Calculated properties

Within r2SCAN, intermetallic Mn3Ni5Sn4 (space group P-3m1) is found to have a G-modulus of 40 GPa and a modulus of elasticity of 109 GPa. ordered Hg0.25Cd0.75Se2 (space group R-3) was studied in r2SCAN+rVV10, where its G-modulus equals 19 GPa and its modulus of elasticity equals 50 GPa. potassium barium niobium oxide (KBaNb2O6) (space group Fm-3m) was studied in r2SCAN, where its G-modulus equals 114 GPa and its modulus of elasticity equals 285 GPa. Within r2SCAN+U, B2LaO6Ti (space group P-1) is found to have a G-modulus of 41 GPa and a modulus of elasticity of 113 GPa.